crystal & space group & theory & compression modulus [GPa] \\
\hline
Ni$_{8}$Zn$_{3}$Si$_{13}$ & R$\bar{3}$, rhombohedral & DFT-r2SCAN & 163 \\
NaCrTiO$_{4}$ & P2$_{1}$/m, monoclinic & DFT-r2SCAN & 88 \\
ZrTe$_{2}$O$_{8}$ & P2, monoclinic & DFT-r2SCAN & 106 \\
RuPt$_{2}$ & P$\bar{3}$m1, trigonal & DFT-r2SCAN & 289 \\